{"compound": "Y3ScSb2", "space_group": "Immm", "method": "r²SCAN", "Curie Weiss temperature [K]": 449}
{"compound": "YTi₂In₄", "space_group": "I4/mmm", "method": "r²SCAN + spin-orbit coupling", "orbital moments (spins along c, Ti) [μB]": -0.034, "orbital moments (spins along a, Ti) [μB]": -0.032}
{"compound": "CaIrSiN", "space_group": "P4/nmm", "system": "193Ir Mössbauer spectrum", "method": "r²SCAN", "quadrupole splitting (Ir) [mm/s]": 5.25, "field gradient Vzz (Ir) [×10²¹ V/m²]": 34.1, "field gradient's asymmetry (Ir)": 0.00}
{"compound": "Ba5Bi3", "space_group": "P63/mcm", "method": "HSE", "computed least direct gap [eV]": 0.54}
{"compound": "C₁₄H₈AuFeN₇", "space_group": "C2/m", "system": "197Au Mössbauer spectrum", "method": "r²SCAN+rVV10", "quadrupole splitting (Au) [mm/s]": -9.88, "field gradient Vzz (Au) [×10²¹ V/m²]": -93.1, "field gradient's asymmetry (Au)": 0.06}
{"compound": "RbC₄O₂N₂H₃S", "space_group": "C2/m", "system": "at 300 K", "method": "r²SCAN", "median lifetime (heat carriers along the worst direction) [ps]": 3.6}
{"compound": "HgOsO₄", "space_group": "C2/c", "method": "r²SCAN+rVV10", "daylight through a 10 nm film [%]": 82}
{"compound": "LaAuGa", "space_group": "P6̄m2", "method": "r²SCAN", "field gradient Vzz (Au) [×10²¹ V/m²]": 53.3, "field gradient's asymmetry (Au)": 0.00, "quadrupole coupling size (Au) [MHz]": 705, "highest NQR line (Au) [MHz]": 353}
{"compound": "junction between AlAs and In₀.₄₃₇₅Al₀.₅₆₂₅P, strained to GaAs (110)", "method": "HSE06 + spin-orbit coupling", "electron barrier from the first layer into the second [eV]": 0.028}
{"compound": "CaAuIn", "space_group": "Pnma", "method": "r²SCAN", "field gradient Vzz (Au) [×10²¹ V/m²]": 22.2, "field gradient's asymmetry (Au)": 0.13}
{"compound": "Zr₂VPd₉", "space_group": "P4/mmm", "method": "r²SCAN + spin-orbit coupling", "orbital moments (spins along c, V) [μB]": -0.013, "orbital moments (spins along a, V) [μB]": -0.016}
{"compound": "Y₄Pt₂Ag", "space_group": "R3̄m", "method": "r²SCAN", "field gradient Vzz (Pt) [×10²¹ V/m²]": 1.15, "field gradient's asymmetry (Pt)": 0.00}
{"compound": "C₂H₃K₂O₅P", "space_group": "P2₁/c", "system": "at 300 K", "method": "r²SCAN+rVV10", "lattice thermal conductivity (c) [W/(m K)]": 0.88}
{"compound": "Ni₂Rh₂IrPt₂", "space_group": "C2/m", "method": "r²SCAN", "field gradient Vzz (Ir) [×10²¹ V/m²]": -3.05, "field gradient's asymmetry (Ir)": 0.84, "quadrupole coupling size (Ir) [MHz]": 60.1, "highest NQR line (Ir) [MHz]": 33.4, "field gradient Vzz (Pt) [×10²¹ V/m²]": 2.92, "field gradient's asymmetry (Pt)": 0.70}
{"compound": "rhombohedral LaAlO₃", "space_group": "R3̄c", "system": "nitrogen replacing oxygen (N_O)", "method": "PBE0", "transition level above valence band (+4/+3) [eV]": 0.88, "transition level above valence band (+3/0) [eV]": 1.71, "transition level above valence band (0/-1) [eV]": 2.34}
{"compound": "Y₃Ir₂Ga₉", "space_group": "Immm", "method": "r²SCAN", "field gradient Vzz (Ir) [×10²¹ V/m²]": -7.81, "field gradient's asymmetry (Ir)": 0.67, "quadrupole coupling size (Ir) [MHz]": 154, "highest NQR line (Ir) [MHz]": 82.7}